Calculated properties

Calculations on BeSiSe3 in Cc with r2SCAN yield a theoretical density of 4.14 g/cc, a decomposition energy ΔEd (compound minus competing phases) of 102 meV atom⁻¹ and an energy of cohesion of 3.80 eV atom⁻¹.

Calculations on the (101̄) facet of thionyl fluoride in P2₁ with r2SCAN+rVV10 yield a surface energy γ of 0.11 J m-2.

Calculations on V4C2P in Cmcm with r2SCAN yield a calculated band-gap energy of 0.00 eV.

With r2SCAN, we obtain for Sc₂B₄O₉ in C2 an atomic volume of 11.3 Å³ per atom.